First-principles data

PBEsol on HSE06 geometries run on sapphire (Al₂O₃), Ca_Al–V_O, charge 0, spin 1/2, about C1 symmetry, nucleus: Ca with 5 O at 2.09 to 2.44 Å, part of the defect, 3.03 Å from the atom with the most spin finished: quadrupole coupling constant e²qQ/h of ⁴³Ca = -4.61 MHz, integrated spin magnetization in the atom's Voronoi volume = 0.182 electrons
DD-PBE0 on HSE06 geometries run on gallium nitride (GaN), Ca_Ga–Ca_Ga, charge -1, spin 1/2, about Cs symmetry, nucleus: Ca with 5 N at 2.20 to 2.93 Å, part of the defect, 2.29 Å from the atom with the most spin finished: quadrupole coupling constant e²qQ/h of ⁴³Ca = -4.16 MHz, integrated spin magnetization in the atom's Voronoi volume = 0.012 electrons
DD-PBE0 on HSE06 geometries run on monoclinic HfO2 (P21/c), Ca on Hf's site next to N on O's site, charge -2, spin 1/2, on the O site with 4 Hf at a mean 2.20 Å, about C1 symmetry, nucleus: Ca with 6 O at 2.18 to 2.36 Å and 1 N at 2.48 Å, part of the defect, 2.48 Å from the atom with the most spin finished: quadrupole coupling constant e²qQ/h of ⁴³Ca = 1.77 MHz, integrated spin magnetization in the atom's Voronoi volume = 0.026 electrons